PBE0-D3(BJ) run on gas-phase reaction SiH2Me2 + H2O → SiHMe2(OH) + H2 (remark: not checked against measurements; the barrier from the reactants' complex may be much higher) finished: activation enthalpy at 298 K (one step, from separated reactants) = 138.4 kJ/mol, activation entropy at 298 K and 1 bar (one step, from separated reactants) = -139 J/(mol K)
PW6B95-D3(BJ)//ωB97X-D3(BJ) run on gas-phase reaction MoO2Br2 + SiH(OSiH3)3 → MoH(O)(OSi(OSiH3)3)Br2, second reactant: a molecular model of a hydride; surface modeled: silica (remark: not checked against measurements) finished: activation enthalpy at 298 K (from separated reactants, singlet path) = 53.1 kJ/mol